According to PBE, monoclinic MoCrTa2P4 [Pm] (remark: doubtful) has an average nearest-neighbor distance at the 6-coordinate Cr site of 2.454 Å. At the PET-MAD-S 1.6 (machine-learned potential) level, monoclinic Nb2Ta2AsP3 [C2] shows a bulk modulus K of 168 GPa. According to LDA, Sn2InN [P63/mmc] has a lowest ω_opt(Γ) (< 0 if imaginary) of -46.48 1/cm. At the HSE06@PBE level, orthorhombic GeSi2O6 [C222] (under 4 GPa pressure) shows a calculated energy gap of 6.6 eV. At the PBEsol level, orthorhombic TlCsP2S6 [Imm2] (biaxial ε∥ = -2.4%, (100) plane) shows an atomic volume of 26 A^3/atom. According to revPBE, monoclinic Ga4In2P5As [Cm] (uniaxial ε_[100] = -3.6%, ε⊥ = 0) has a CBM effective mass of 0.28 m0. According to PBE, hexagonal HfSiC2 [P63mc] (biaxial ε∥ = -0.8%, (0001) plane) has a CBM effective mass of 0.50 m0. At the PET-OMAD-S (machine-learned potential) level, hexagonal TiSSe [P-6m2] (P-6m2 atomic arrangement with 50% mixed pairs) (remark: doubtful: it includes the strain energy of another functional's geometry) shows a formation energy per atom of -1.1 eV atom⁻¹.